Computed values

compound; case; theory; remark; EC − EF at the interface that the polarisation points away from [eV]; Schottky barrier for electrons ΦBn (P toward the contact) [eV]; hole barrier height for polarization directed away from the interface [eV]; hole injection barrier at the electrode to which the polarization points [eV]
ferroelectric Pca2_1 Hf0.5Zr0.5O2(111) film sandwiched between Ru(0001) electrodes under short-circuit conditions; 6 cation planes thick, ordered alloy, hcp Ru strained to fit the film, single domain, polarization counted from cubic fluorite, with Ga in place of all the outermost cations and 1/2 O removed for each outermost cation at its top interface, polarized toward the top interface; LDA on r2SCAN+rVV10 geometries; "the same calculation in HSE06 missed its lab check; an interface reacted"; 1.54; 2.33; 2.42; 1.64
a shorted capacitor of wurtzite Al0.86Sc0.14N (0001) between Nb-ended NbN(111) electrodes; 8 cation planes thick, ordered alloy with zigzag chains of the rarer cation, rock-salt NbN strained to fit the film, abrupt single-domain model; PBEsol with a finer k-mesh on r2SCAN+rVV10 geometries; the same calculation in HSE06 missed its lab check; 0.91; 1.81; 2.54; 1.64
a shorted capacitor of polar (Pca21) Hf0.5Zr0.5O2 (001) on Ti-ended TiN(111) and under Al(111); 8 cation planes thick, ordered alloy, rock-salt TiN and fcc Al strained to fit the film, abrupt single-domain model, polarization counted from cubic fluorite, polarized toward the top interface; RPBE on r2SCAN+rVV10 geometries; "the same calculation in HSE06 missed its lab check; the top electrode is strained by up to 6.9%; an electrode reconstructed"; 0.92; 1.58; 3.25; 2.59
metal-ferroelectric-metal stack of (001)-oriented P4mm PbTiO3 and Fe(001) electrodes at zero bias; 17 cation planes thick, ending in TiO2, bcc Fe strained to fit the film, abrupt single-domain model; LDA on r2SCAN+rVV10 geometries; "the same calculation in HSE06 missed its lab check; carriers spilled into the film in r2SCAN+rVV10, so barriers and fields reflect a pinned band edge, not the interface; electrons in the film probably pin an interface's barrier"; 0.19; -0.31; 1.41; 1.92
short-circuited TiN(111)/Pca2_1-ZrO2(001)/TiN(111) heterostructure with each electrode terminated by its Ti plane; 8 cation planes thick, rock-salt TiN strained to fit the film, abrupt single-domain model, polarization counted from cubic fluorite, with 1/2 F added for each outermost cation at its top interface, polarized away from the top interface; RPBE on r2SCAN+rVV10 geometries; "the same calculation in HSE06 missed its lab check; a band edge is near the Fermi level in r2SCAN+rVV10, so carriers may spill into the film; electrons in the film probably pin an interface's barrier"; 0.65; 0.22; 3.32; 3.75
wurtzite GaN(0001) film sandwiched between two V(110) electrodes under short-circuit boundary conditions; 8 cation planes thick, bcc V strained to fit the film, single domain; HSE06 band edges on the r2SCAN+rVV10 line-up; "this method missed its lab check; an interface reacted; a band edge is near the Fermi level in r2SCAN+rVV10, so carriers may spill into the film; in GaN, electron barriers came out too high and hole barriers too low"; 0.39; 1.57; 2.84; 1.65
a shorted capacitor of polar (Pca21) Hf0.5Zr0.5O2 (001) between Ag(110) electrodes; 8 cation planes thick, ordered alloy, fcc Ag strained to fit the film, abrupt single-domain model, polarization counted from cubic fluorite; HSE06 band edges on the r2SCAN+rVV10 line-up; "this method missed its lab check; the electrode is strained by up to 6.8%; an electrode reconstructed"; 3.14; 2.67; 2.65; 3.13
ferroelectric Pca2_1 ZrO2(001) film sandwiched between Mo(110) electrodes under short-circuit conditions; 8 cation planes thick, bcc Mo strained to fit the film, abrupt single-domain model, polarization counted from cubic fluorite, with 1/2 O removed and 1/2 N added for each outermost cation at its top interface, polarized toward the top interface; HSE06 band edges on the r2SCAN+rVV10 line-up; this method missed its lab check; 1.75; 1.02; 3.83; 4.56
a shorted capacitor of wurtzite Zn0.67Mg0.33O (0001) between Al-ended IrAl(001) electrodes; 8 cation planes thick, ordered alloy with zigzag chains of the rarer cation, CsCl-type IrAl strained to fit the film, single domain; RPBE on r2SCAN+rVV10 geometries; "the same calculation in HSE06 missed its lab check; the electrode is strained by up to 6.2%; an interface reacted; a band edge is near the Fermi level in r2SCAN+rVV10, so carriers may spill into the film"; -0.85; -0.27; 2.67; 2.08
ferroelectric Pca2_1 Hf0.5Zr0.5O2(001) film sandwiched between W(110) electrodes under short-circuit conditions; 8 cation planes thick, ordered alloy, bcc W strained to fit the film, abrupt single-domain model, polarization counted from cubic fluorite, with Zr in place of all the outermost cations at its top interface, polarized toward the top interface; RPBE on r2SCAN+rVV10 geometries; the same calculation in HSE06 missed its lab check; 1.38; 1.91; 2.78; 2.26
a shorted capacitor of polar (Pca21) Hf0.5Zr0.5O2 (001) between Pd(111) electrodes; 8 cation planes thick, ordered alloy, fcc Pd strained to fit the film, abrupt single-domain model, polarization counted from cubic fluorite; TASK on r2SCAN+rVV10 geometries; "the same calculation in HSE06 missed its lab check; the electrode is strained by up to 5.4%"; 2.77; 3.47; 2.57; 1.87
short-circuited TiN(111)/Pca2_1-HfO2(001)/TiN(111) heterostructure with each electrode terminated by its Ti plane; 8 cation planes thick, rock-salt TiN strained to fit the film, abrupt single-domain model, polarization counted from cubic fluorite, with 1/2 O removed for each outermost cation at its top interface, polarized toward the top interface; PBEsol on r2SCAN+rVV10 geometries; "the same calculation in HSE06 missed its lab check; electrons in the film probably pin an interface's barrier"; 0.84; 0.35; 3.50; 3.99